DFT results

An O atom (bonded to C and Al) of intact adsorbed Al(OiPr)3 on SiO2(101) (α-cristobalite, single SiOH: 4.9 nm⁻²) (adsorbed at an areal density of 0.61/nm²) was studied in HSE06 ΔSCF on r2SCAN+rVV10 geometries (remark: its lab check passed, but had no case like this), where its O 1s core-level binding energy (CLBE, from the surface's pre-adsorption vacuum level, aligned to one measured peak) equals 536.24 eV and its O 1s core-level shift with respect to the substrate line equals -1.71 eV.